Calculated properties

- Zn3Ga2 (R-3m, #166): r2SCAN nearest neighbours (Zn–Zn) 2.72 Å, nearest neighbours (Ga–Ga) 2.77 Å